Simulation summary

## amorphous Si-Al-O-N (cation ratio Si:Al = 66:34, N/(N+O) = 0.65)
r²SCAN+rVV10 results
remark: a learned potential made the glass
mean Born charge (Al): 2.80 e
mean Born charge (N): -2.35 e
mean Born charge (O): -2.00 e
mean Born charge (Si): 3.23 e

## amorphous zinc tin oxide (Zn₀.₇₉Sn₀.₂₁O₁.₂₁)
r²SCAN+rVV10 results
remark: a learned potential made the glass
electronic dielectric constant: 4.27
static dielectric constant: 14.0

## amorphous indium-gallium-zinc-oxygen (14.3 at.% In, 14.3 at.% Ga, 14.3 at.% Zn and 57.1 at.% O), Ba substitutional on In (Ba_In), mean over sites, Fermi level at the valence band's top, against bcc Ba and tetragonal In
r2SCAN results
remark: the same calculation in HSE06 failed its lab check; a learned potential made the glass
formation energy (charge 0): -0.21 eV
formation energy (charge -1): 0.12 eV

## amorphous Al2O3, Se on Al's site, mean over sites
r2SCAN results
remark: the same calculation in HSE06 failed its lab check; a learned potential made the glass
transition level above valence band (+3/+2): -0.83 eV
transition level above valence band (+2/+1): -0.51 eV
transition level above valence band (+1/0): 1.97 eV
transition level above valence band (+3/+1): -0.67 eV